Computed values

Within r2SCAN meta-GGA, Ti4Ni4Si7 (I4/mmm) is found to have a volume of 12.8 Å3/atom.
A (10-11)-oriented surface of Zr2GaC MAX phase was studied in r2SCAN meta-GGA, where its specific surface energy equals 1.94 J m-2.
Ag2InAs (P4/nmm) was studied in r2SCAN+rVV10, where its density equals 8.44 g/cm3, its energy relative to competing phases equals 258 meV atom⁻¹, its atomization energy per atom equals 2.93 eV/atom and its density of states at the Fermi level equals 0.27 per eV per atom.
Na4WO5 (P-1) was studied in r2SCAN meta-GGA, where its heat of formation equals -2.17 eV/atom.
Within r2SCAN+rVV10, Nb2MoO7 (C2/c) (remark: the magnetic order is undecided) is found to have a maximum on-site magnetic moment of 1.10 μ_B, a magnetization of 0.20 T, an unsigned degree of spin polarisation at EF of 100 % and a min(E_non-FM) − EFM of 1 meV per magnetic atom.
Within r2SCAN meta-GGA, Cs2NiAs2 (Cmcm) is found to have a volume of 32.4 Å3/atom.
Within r2SCAN meta-GGA, TiMo4S8 (F-43m) is found to have an incompressibility of 92 GPa.
Within r2SCAN meta-GGA, Re2FeB6 (P63/mmc) (remark: the magnetic order is undecided) is found to have a net magnetization of 0.09 μ_B/atom.
In2RuSbO8 (P2/c) was studied in r2SCAN meta-GGA, where its volume equals 11.9 Å3/atom.
Ni3Mo5Cl24 (P-31m) was studied in r2SCAN+U+rVV10, where its volume equals 24.4 Å3/atom.
FeIrO3 (P63/mmc) was studied in HSE06 hybrid DFT, where its theoretical minimum direct band gap equals 1.13 eV.
Within r2SCAN meta-GGA, Cr5B4 (Pnma) is found to have a volume of 8.9 Å3/atom.
Within r2SCAN+rVV10, Th3IrO4H5 (P4/mbm) is found to have a density of 10.83 g/cm3, an energy relative to competing phases of 16 meV atom⁻¹ and an atomization energy per atom of 6.03 eV/atom.
La2Fe3CoGe4 (C222) was studied in anisotropic Eliashberg theory in PBEsol, where its anisotropic Eliashberg Tc equals 0.0 K.
Sr2Sc2O5 (C2/m) was studied in r2SCAN meta-GGA, where its volume equals 14.7 Å3/atom.
Within r2SCAN meta-GGA, PtSiSb2 (P21/c) is found to have a volume of 23.2 Å3/atom.
Hf2P3 (P63/mmc) (no spin) was studied in r2SCAN+rVV10, where its volume equals 19.6 Å3/atom.
Within r2SCAN+rVV10, Sn3SbAs (P21/m) is found to have a volume of 27.1 Å3/atom.
Within r2SCAN meta-GGA, Y2CoVN4 (P-1) is found to have a volume of 11.8 Å3/atom.
BaNiFe10TcO19 (P63mc) was studied in r2SCAN meta-GGA, where its density equals 5.56 g/cm3, its energy relative to competing phases equals 3 meV atom⁻¹ and its atomization energy per atom equals 5.32 eV/atom.
Within r2SCAN meta-GGA, SrCrCoPdP3 (Pnma) is found to have a maximum on-site magnetic moment of 2.23 μ_B, a magnetization of 0.00 T and an unsigned degree of spin polarisation at EF of 0.00 %.
MnZn2As2 (P-3m1) was studied in r2SCAN meta-GGA, where its volume equals 18.6 Å3/atom.
CrRuAl3 (Pm-3m) was studied in r2SCAN meta-GGA, where its density equals 5.37 g/cm3, its energy relative to competing phases equals 198 meV atom⁻¹, its atomization energy per atom equals 4.47 eV/atom and its density of states at the Fermi level equals 0.32 per eV per atom.
NdHfAl2 (P-3m1) was studied in r2SCAN meta-GGA (remark: 4f moments left out; the magnetic order is undecided), where its maximum on-site magnetic moment equals 0.20 μ_B, its magnetization equals 0.05 T, its unsigned degree of spin polarisation at EF equals 26 % and its min(E_non-FM) − EFM equals 1 meV per magnetic atom.